## Sr5NbV3O15 (P3m1, no. 156)
PET-OMAD-S (machine-learned potential) results
volume: 12.0 Å³/atom

## In5GeSeS3 (Cm, no. 8)
DFT-r2SCAN results
volume: 23.0 Å³/atom